Computed values

Si42C10O64 model of amorphous silicon oxycarbide containing 9 at.% carbon and no hydrogen, reaction Si-C + HCl → Si-Cl + H-C of one molecule with one Si-C bond, at one 1.97 Å bond picked for a low transition state, with the attacked Si bonded to 2 O and 2 C, and the leaving C to 4 Si at angles of 84°, 104° and 129° to the bond, at the transition state | r²SCAN+rVV10 (remark: the glass is a bond-switching model) | partial-Hessian imaginary frequency (remaining host atoms fixed): 412 1/cm | r(Si_attacked–C_leaving): 2.34 angstrom | Si–Cl_mol distance at the attacked Si: 2.67 angstrom | distance d(Cl–H) between the molecule's Cl and the H being transferred: 1.72 angstrom | internuclear distance r from the migrating H to the leaving-group C: 1.29 angstrom
vitreous GeSe, reaction Ge-Se + H2 → Ge-H + H-Se of one molecule with one Ge-Se bond, at one 2.4 Å bond picked for a low product, with the attacked Ge bonded to 4 Se, and the leaving Se to 2 Ge at an angle of 94° to the bond, at the transition state | r²SCAN+rVV10 (remark: a learned potential made the glass) | partial-Hessian imaginary frequency (remaining host atoms fixed): 1181 1/cm | r(Ge_attacked–Se_leaving): 2.85 angstrom | separation between the Ge under attack and the incoming molecule's attacking H: 1.81 angstrom | distance between the attacking H of the molecule and the transferred H: 1.00 angstrom | internuclear distance r from the migrating H to the leaving-group Se: 1.78 angstrom
hydrogenated amorphous silicon carbon nitride (SiCN:H) with 21 at.% H (model composition Si46N32C26H28), reaction Si-H + HBr → Si-Br + H2 of one molecule with one Si-H bond, at one 1.49 Å bond picked for a low product, with the attacked Si bonded to 1 H, 2 N and 1 C, and the leaving H to 1 Si, at the transition state | r²SCAN+rVV10 (remark: the glass is a bond-switching model) | partial-Hessian imaginary frequency (remaining host atoms fixed): 267 1/cm | r(Si_attacked–H_leaving): 1.68 angstrom | Si–Br_mol distance at the attacked Si: 3.19 angstrom | distance d(Br–H) between the molecule's Br and the H being transferred: 1.74 angstrom | H–H distance between the leaving and transferred atoms: 0.91 angstrom